Simulation summary

Task: estimate the DFT-r2SCAN result for a Fe atom occupying a vanadium lattice site (9-fold site) in V$_3$Al [P4/mmm] (1-in-24 replacement) (remark: doubtful).
Answer: substitution energy -0.99 eV

Q: What does BEEF-vdW give for Sb substituting for Mo (site 2 of 3) in TaMo3Se6Te2 [P3m1] (1 in 9) (remark: doubtful: it includes the strain energy of another functional's geometry)?
A: The substitution energy is 3.30 eV.

Q: What does DFT-HSE06 give for an Al atom occupying a Ge lattice site (site 1 of 5) in Sn$_2$Ge$_6$Se$_7$Te [Cm] (1-in-12 replacement) (remark: doubtful: it includes the strain energy of another functional's geometry)?
A: The substitution energy is -0.32 eV.

Task: estimate the DFT (LDA) result for a W atom occupying a Pt lattice site in damiaoite (PtIn$_2$) (1-in-8 replacement) (remark: doubtful: it includes the strain energy of another functional's geometry).
Answer: substitution energy 4.35 eV